{"compound": "Pd4Au3Al", "space_group": "Fmmm, no. 69", "method": "DFT (r2SCAN)", "remark": "doubtful: the average over energy may be far from the value at the Fermi level itself, and can even change the other way", "density of states N(E) averaged over approximately E_F ± 0.4 eV [states/eV per atom]": 0.274}